Simulation summary

Compound  Theory  Result
gas-phase ligand exchange between MoH2Cl3 and BH3 to form MoH3Cl2 and BH2Cl  ωB97X-D3(BJ)  length of the reacting Mo–Cl bond in the first reactant 2.25 Å; Mayer bond order (MBO) of the reactive Mo–Cl bond in the first reactant 1.08; Mo partial charge in the first reactant (Hirshfeld scheme) 0.56 e; bond distance d(B–H) (reactant 2, reacting bond) 1.20 Å; Mayer bond order of the second reactant's reacting boron–hydrogen bond 0.98; boron partial charge in reactant 2 (Hirshfeld scheme) 0.18 e
the gas-phase protolysis MoHCp(CO)3 + HCl → MoHCl(CO)3 + CpH  ωB97X-D3(BJ)  Mo–Cl internuclear separation for the new bond in the first-listed product 2.29 Å; Mayer bond order of the first product's new molybdenum–chlorine bond 0.92; Mo Hirshfeld charge (first product) 0.42 e; length of the newly formed H–C bond in the second product 1.11 Å; Mayer bond order of the second product's new hydrogen–carbon bond 0.92